Calculated properties

Q: What does r2SCAN give for a Cd–C defect pair (Cd_In–C_P) in zinc blende indium monophosphide (charge -1, C3v symmetry, atom: the defect's C, with 3 In and 1 Cd as neighbours) (remark: a nearby empty level may soften the modes too much; may depend on the cell's size and k-points)?
A: The ω_E (stiffest axis, all other atoms clamped) is 519 cm-1, the middle principal Einstein frequency of the atom with the rest of the lattice held fixed is 518 cm-1 and the single-atom vibrational frequency in the softest direction with all other atoms frozen is 316 cm-1.

Task: estimate the r2SCAN result for interstitial Li in beta-Ga2O3 (space group C2/m) (charge +1, Cs symmetry, atom: the defect's Li, with 4 O and 4 Ga as neighbours).
Answer: ω_E (stiffest axis, all other atoms clamped) 804 cm-1, middle principal Einstein frequency of the atom with the rest of the lattice held fixed 498 cm-1 and single-atom vibrational frequency in the softest direction with all other atoms frozen 338 cm-1

Q: What does r2SCAN give for C on S's site next to C on S's site in 2H-WS2 (space group P63/mmc) (2H polytype, at the measured lattice, charge -1, D3h symmetry, atom: the other of the defect's two C, with 1 C and 3 W as neighbours)?
A: The ω_E (stiffest axis, all other atoms clamped) is 698 cm-1, the middle principal Einstein frequency of the atom with the rest of the lattice held fixed is 694 cm-1 and the single-atom vibrational frequency in the softest direction with all other atoms frozen is 589 cm-1.

Q: What does r2SCAN give for a Si–Hf defect pair (Si_La–Hf_La) in hexagonal lanthanum(III) oxide (charge +2, at a 4-fold site of O, C1 but nearly Cs symmetry, atom: the defect's Si, with 4 O as neighbours)?
A: The ω_E (stiffest axis, all other atoms clamped) is 664 cm-1, the middle principal Einstein frequency of the atom with the rest of the lattice held fixed is 625 cm-1 and the single-atom vibrational frequency in the softest direction with all other atoms frozen is 568 cm-1.

Task: estimate the r2SCAN result for a H–F defect pair (H_i–F_O) in cubic scandium(III) oxide (charge -1, C1 symmetry, atom: the defect's F, with 4 Sc and 1 O as neighbours).
Answer: ω_E (stiffest axis, all other atoms clamped) 361 cm-1, middle principal Einstein frequency of the atom with the rest of the lattice held fixed 298 cm-1 and single-atom vibrational frequency in the softest direction with all other atoms frozen 208 cm-1

Q: What does HSE06 at r²SCAN's lattice give for a Ni–S defect pair (Ni_i–S_Si) in diamond cubic elemental silicon (space group Fd-3m) (charge +2, C1 symmetry, atom: the defect's S, with 1 Ni and 4 Si as neighbours)?
A: The ω_E (stiffest axis, all other atoms clamped, 64-site cell, 1 k-point) is 339 cm-1.

Q: What does r2SCAN give for a H–Ca defect pair (H_i–Ca_Y) in C-type yttrium(III) oxide (charge 0, C1 symmetry, atom: the defect's H, with 1 O, 2 Y and 1 Ca as neighbours)?
A: The ω_E (stiffest axis, all other atoms clamped) is 3325 cm-1, the middle principal Einstein frequency of the atom with the rest of the lattice held fixed is 919 cm-1 and the single-atom vibrational frequency in the softest direction with all other atoms frozen is 728 cm-1.

Task: estimate the r2SCAN result for a F–Al defect pair (F_i–Al_Ge) in diamond-cubic germanium (at the measured lattice, charge 0, C1 but nearly Cs symmetry, atom: the defect's Al, with 1 F and 3 Ge as neighbours) (remark: the cell may be too small).
Answer: ω_E (stiffest axis, all other atoms clamped) 428 cm-1, middle principal Einstein frequency of the atom with the rest of the lattice held fixed 361 cm-1 and single-atom vibrational frequency in the softest direction with all other atoms frozen 350 cm-1

Task: estimate the r2SCAN result for a Si–Ge defect pair (Si_Al–Ge_Al) in α-aluminium oxide (space group R-3c) (charge -2, C3 symmetry, atom: the defect's Si, with 3 O and 1 Ge as neighbours).
Answer: ω_E (stiffest axis, all other atoms clamped) 684 cm-1, middle principal Einstein frequency of the atom with the rest of the lattice held fixed 684 cm-1 and single-atom vibrational frequency in the softest direction with all other atoms frozen 558 cm-1

Q: What does RPBE at r²SCAN's lattice give for a Si–Al defect pair (Si_Hf–Al_Zr) in ordered Hf0.5Zr0.5O2 (space group Pc) (polar orthorhombic phase, Hf and Zr in alternate (001) planes, charge -1, C1 symmetry, atom: the defect's Si, with 5 O as neighbours)?
A: The ω_E (stiffest axis, all other atoms clamped, 96-site cell, 1 k-point) is 471 cm-1.

Task: estimate the r2SCAN result for B on Mg's site next to N on O's site in MgO (space group Fm-3m) (charge 0, Cs symmetry, atom: the defect's B, with 1 N, 2 O and 3 Mg as neighbours).
Answer: ω_E (stiffest axis, all other atoms clamped) 1025 cm-1, middle principal Einstein frequency of the atom with the rest of the lattice held fixed 827 cm-1 and single-atom vibrational frequency in the softest direction with all other atoms frozen 672 cm-1

Q: What does r2SCAN give for a F–Sn defect pair (F_i–Sn_Ge) in zinc blende Si0.5Ge0.5 (an ordered alloy, charge -1, C3v symmetry, atom: the defect's F, with 1 Si as neighbours) (remark: may depend on the cell's size and k-points)?
A: The ω_E (stiffest axis, all other atoms clamped) is 341 cm-1, the middle principal Einstein frequency of the atom with the rest of the lattice held fixed is 252 cm-1 and the single-atom vibrational frequency in the softest direction with all other atoms frozen is 251 cm-1.

Q: What does HSE06 at r²SCAN's lattice give for a vacancy–F defect pair (V_Si–F_C) in 4H-carborundum (space group P63mc) (4H polytype, charge -2, C1 but nearly Cs symmetry, atom: the defect's F, with 1 Si as neighbours)?
A: The ω_E (stiffest axis, all other atoms clamped) is 621 cm-1.

Q: What does PBEsol at r²SCAN's lattice give for a vacancy–Be defect pair (V_N–Be_Al) in 2H-aluminium nitride (charge +1, Cs symmetry, atom: the defect's Be, with 3 N as neighbours)?
A: The ω_E (stiffest axis, all other atoms clamped) is 688 cm-1.

Q: What does HSE06 at r²SCAN's lattice give for an Al–Al defect pair (Al_Si–Al_Si) in hafnon (hafnium(IV) silicate) (charge 0, C1 symmetry, atom: the defect's Al, with 4 O as neighbours)?
A: The ω_E (stiffest axis, all other atoms clamped) is 695 cm-1.

Q: What does r2SCAN give for Mg on Zr's site in monoclinic ZrO2 (space group P21/c) (charge -2, C1 symmetry, atom: the defect's Mg, with 7 O as neighbours)?
A: The ω_E (stiffest axis, all other atoms clamped) is 314 cm-1, the middle principal Einstein frequency of the atom with the rest of the lattice held fixed is 282 cm-1 and the single-atom vibrational frequency in the softest direction with all other atoms frozen is 259 cm-1.